Formula & Symmetry & Case & Functional & Result \\
\hline
MoMgN2 & P6_3/mmc & uniaxially strained by +1% along [11-20], zero transverse strain & HSE06 & conduction-band effective mass 0.50 mₑ \\
Cd3Pb2SeTe4 & Immm & - & EV93 & N(E) within ~0.2 eV of E_F 0.181 states/eV per atom \\
Sn2FeSrGe & I4mm & - & r²SCAN+rVV10 & magnetic moment per atom 0.3 Bohr magnetons per atom \\
Hg3MgSe3Te & P3m1 & (11-20) biaxial strain, ε = -3% & MS0 & strain-induced change in total energy 11.10 meV atom⁻¹; average in-plane normal stress (+ tensile, − compressive) -1.904 GPa \\
VCu3SSe3 & R3m & - & HSE06 & enthalpy of formation -0.6 eV atom⁻¹ \\
Ni4PtCo4 & I4/mmm & -2.4% [100] uniaxial strain & PBEsol & magnetic moment per atom 1.1 Bohr magnetons per atom \\
Co5IrSc6 & Cmmm & +1.5% [001] uniaxial strain & PBEsol & V/N 15 Å3/atom \\
LaSiBi2 & P4/mmm & in the unit cell of LaGeBi2 & HSE06 & theoretical VBM–CBM gap 0.0 eV \\